Simulation summary

Formula	Space group	Case	Theory	Remark	Result
ScGeBiTe₄	-	2D form, under an in-plane biaxial strain of +0.5%	PET-MAD-S 1.6 (machine-learned potential)	-	energy relative to the unstrained structure 0.335 meV per atom; mean normal membrane stress (tension positive) 0.463 N/m
orthorhombic Sc₂S₂Te	Immm, orthorhombic	-1.5% (001) biaxial strain	TASK	-	theoretical band gap Eg 1.48 eV
cubic MnIrCoPb	F4̄3m, cubic	with the lattice vectors of MnIrCoGe	r2SCAN meta-GGA	-	electronic density of states near the Fermi level (within about 0.2 eV) 0.235 states/eV per atom; Fermi velocity averaged over the Fermi surface 7.469 10⁵ m/s; spin polarisation of the electronic states near the Fermi level 69.67 %; VRH shear modulus G 90.97 GPa; aggregate Young's modulus Y (VRH) 252.2 GPa; elastic stiffness coefficient c11 424.8 GPa
tetragonal dimolybdenum boride	-	-	DFT (PBEsol)	-	electronic density of states near the Fermi level (within about 0.2 eV) 0.691 states/eV per atom
Co2Ge	Pnma	-1.6% uniaxial strain along [010]	DFT (PBEsol)	-	longest Ge–neighbour distance in the first coordination sphere 2.648 Å; avg. transverse strain εT 0.505 %
Ir3Si4	C2/m	-	r2SCAN meta-GGA	-	electronic density of states near the Fermi level (within about 0.2 eV) 0.359 states/eV per atom
triclinic C₁₆H₁₁N₃	P1̄, triclinic	pressurized to 3 GPa	r2SCAN meta-GGA	-	harmonic mean of the directional hole effective masses 1.659 m0
weberite-type Gd₃NbO₇	C222₁, orthorhombic	-	DFT (PBEsol)	-	V/N 13.5 Å3/atom
orthorhombic Li₃AuI₄	Amm2, orthorhombic	-	rev-vdW-DF2	doubtful: it includes the strain energy of another functional's geometry	enthalpy of formation -1.11 eV atom⁻¹
tetragonal SrMnAgP	P4/nmm, tetragonal	-	PET-OMat-S (machine-learned potential)	-	compression modulus 55 GPa
Ag3Sn4	R-3m	-	vdW-DF2	doubtful: it includes the strain energy of another functional's geometry	enthalpy of formation 0.38 eV atom⁻¹
TiVPt2Se8	P2/m	-	rVV10	-	electronic density of states near the Fermi level (within about 0.4 eV) 0.519 states/eV per atom; spin polarisation of the electronic states near the Fermi level 31.53 %; highest spin magnetic moment among all atomic sites 1.333 Bohr magnetons
monoclinic NaBiSn₂O₆	C2/m, monoclinic	-	TASK	-	theoretical direct gap Eg,dir 3.590 eV
cubic ordered Hg₀.₇₅Zn₀.₂₅S	P4̄3m, cubic	ordered, space group P4̄2m	HSEsol	-	theoretical band gap Eg 0.90 eV
orthorhombic Y₃Ni₄Pb₄	Immm, orthorhombic	-	MACE-MPA-0 (machine-learned potential)	-	V/N 21.2 Å3/atom
monoclinic ScAs₃Se₄Te₂	Cm, monoclinic	-	rev-vdW-DF2	-	harmonic mean of the directional hole effective masses 0.318 m0
orthorhombic CaRuCuSi₂	F222, orthorhombic	ordered, space group I4̄m2	r2SCAN meta-GGA	-	electronic density of states near the Fermi level (within about 0.4 eV) 0.514 states/eV per atom
trigonal ordered Hg₀.₇₅Zn₀.₂₅S₀.₅Se₀.₅	P3m1, trigonal	-	vdW-DF	-	V/N 27.7 Å3/atom
MgAg2SiS2Se2	C2	-	PET-MAD-S 1.6 (machine-learned potential)	-	enthalpy of formation -0.69 eV atom⁻¹
cubic TiIrCo₄	F4̄3m, cubic	+1.2% strain applied along the [001] axis	DFT (PBEsol)	-	electronic density of states near the Fermi level (within about 0.2 eV) 1.237 states/eV per atom; spin polarisation of the electronic states near the Fermi level -59.98 %; highest spin magnetic moment among all atomic sites 1.467 Bohr magnetons; energy relative to the unstrained structure 1.185 meV per atom; longitudinal stress in uniaxial tension (+) or compression (−) 2.970 GPa
cubic Rh₇Sn	Fm3̄m, cubic	-	GFN1-xTB (tight binding)	-	lowest zone-centre optic mode frequency (negative when imaginary) 119.7 cm⁻¹
monoclinic C₂H₆Cd	P2₁/c, monoclinic	-	MS2	doubtful	harmonic mean of the directional hole effective masses 1.666 m0
orthorhombic Nb₃Pd₄Si₄	Immm, orthorhombic	with the lattice vectors of Zr₃Pd₄Si₄	OFR2	-	electronic density of states near the Fermi level (within about 0.4 eV) 0.588 states/eV per atom
hexagonal LaNi₂Ga	P6₃/mmc, hexagonal	-	PBEsol+DMFT	-	largest persistent d-electron local moment in the paramagnet 0.069 Bohr magnetons; max. instantaneous d moment 0.994 Bohr magnetons; quasiparticle mass enhancement 1.199
hexagonal RbPbP	P6₃mc, hexagonal	-	PET-MAD-S 1.6+D3(BJ) (machine-learned potential)	-	VRH shear modulus G 16.40 GPa; aggregate Young's modulus Y (VRH) 40.87 GPa; elastic stiffness coefficient c11 47.02 GPa; elastic stiffness coefficient c12 17.32 GPa; elastic stiffness coefficient c13 17.41 GPa; elastic stiffness coefficient c33 43.56 GPa
hexagonal Ag₆InSn	P6̄m2, hexagonal	-	DFT-LDA	doubtful: it includes the strain energy of another functional's geometry	enthalpy of formation -0.02 eV atom⁻¹
Cr2HfTaC2N2	C2/m	-	HSE06 hybrid DFT	-	V/N 10.3 Å3/atom
orthorhombic Sc₇Ge₂Te₂	Imm2, orthorhombic	-	DFT-LDA	-	electronic density of states near the Fermi level (within about 0.4 eV) 1.069 states/eV per atom
tetragonal ordered CaZr₀.₅Ti₀.₅O₃	P4/mmm, tetragonal	-	HSE06 hybrid DFT	-	theoretical direct gap Eg,dir 3.608 eV; median optical transition energy E_med 8.579 eV
rhombohedral CaLa₂SnO₆	R3̄, rhombohedral	-	SCAN	-	enthalpy of formation -3.18 eV atom⁻¹
hexagonal neptunium nitride	P6₃mc, hexagonal	-	r2SCAN meta-GGA	doubtful	compression modulus 118 GPa
tetragonal lead titanate	-	+1.5% [110]/[001] shear strain	HSE06 hybrid DFT	-	theoretical direct gap Eg,dir 3.960 eV; harmonic mean of the directional hole effective masses 0.550 m0; energy relative to the unstrained structure 0.418 meV per atom; shear stress 0.662 GPa